Computed values

1. the reaction (CH3)3CNH2* → (CH3)3CNH* + H* on Mo(110) precovered with 1.1 PhMe per nm², 1.75 nm² cell: r2SCAN+rVV10//rev-vdW-DF2 (remark: the same calculation in rev-vdW-DF2 missed its lab check on clean surfaces' barriers; the clean surface's cell may differ in width) ETS(covered) − ETS(clean), both relative to the gas phase 0.12 eV